DFT results

HSE predicts that the (10-11) face of MgZn₂N₂ (P-3m1, No. 164) (7.7 Å thin film) has a nearest-neighbor distance averaged over all atoms of 2.070 Å, a film thickness (nucleus to nucleus) of 6.447 Å and a shortest interatomic contact of 1.994 Å.
EAM (force field) predicts that Fe₅Pd (P2/m, No. 10) has a VRH shear modulus G of 73.79 GPa, an E_Hill of 194.3 GPa, an isotropic Poisson ratio (VRH) of 0.316, a longitudinal wave speed cL in a polycrystal of 5.583 km s⁻¹, a vt (polycrystal) of 2.894 km s⁻¹ and a Debye temperature ΘD from the average sound velocity of 419.9 K.